| Compound | Functional | Result |
|---|---|---|
| CuAlTe<sub>2</sub>(103) [I-42d] on a CuGaTe<sub>2</sub>(103) [I-42d] substrate, coincidence cell 2 | r²SCAN+rVV10 | ideal work of adhesion 1.37 J/m2; smallest atom-to-atom distance between the two slabs 2.56 Å; potential energy step across the interfacial dipole layer 0.31 eV |
| Pd<sub>3</sub>Sn(111) [Pm-3m] on a ScPd<sub>3</sub>(111) [Pm-3m] substrate | r²SCAN+rVV10 | ideal work of separation (W<sub>sep</sub>) 3.50 J/m2; shortest nearest-neighbour distance across the interface 2.78 Å; Φ(Pd<sub>3</sub>Sn) − Φ(ScPd<sub>3</sub>) 0.24 eV |